Calculated properties

crystal	case	functional	remark	isotropic ¹¹⁵In hyperfine coupling [MHz]	principal ¹¹⁵In hyperfine value (smallest in size) [MHz]	principal ¹¹⁵In hyperfine value (middle in size) [MHz]	principal ¹¹⁵In hyperfine value (largest in size) [MHz]
amorphous InGaZnO4 of low density (4.75 g/cm³)	In atom (neighbours O at 2.12, 2.13, 2.18 and 2.32 Å; nearest metal Ga at 2.97 Å; 1.69 Å from the defect) with the most spin in its sphere at an O vacancy holding one H (charge 0; as H on metal; the missing O was bonded to 1 In, 1 Ga and 1 Zn; nearest metals In at 1.7 Å, Zn at 2.2 Å, Zn at 3.2 Å, In at 3.4 Å and Ga at 3.4 Å)	DFT-r2SCAN	not checked against measurements; a learned potential made the glass; this method's Ga and In couplings were 30 to 70% too small in two measured radicals; the isotropic part lacks core polarization; this form is never the stable one in HSE06	5536	5439	5442	5727